Computed values

r2SCAN+rVV10 gives orthorhombic In₃ICl₂ in Cmcm, orthorhombic a density of 4.63 g/cm³, an energy above competing phases of 55 meV/atom and a cohesive energy of 2.80 eV/atom.
r2SCAN+rVV10 predicts that Ba3PbS4 in Pm-3m has a density of 5.00 g/cm³, an energy above competing phases of 17 meV/atom and a cohesive energy of 4.75 eV/atom.
r²SCAN predicts that cubic Hg₃Se₂F₂ in I2₁3, cubic has a density of 8.79 g/cm³, an energy above competing phases of -35 meV/atom and a cohesive energy of 2.07 eV/atom.
r²SCAN predicts that trigonal ScZn₂Ga₃ in P-3m1, trigonal has a density of 6.56 g/cm³, an energy above competing phases of 48 meV/atom, a cohesive energy of 2.88 eV/atom and a states at Fermi level of 0.26 per eV per atom.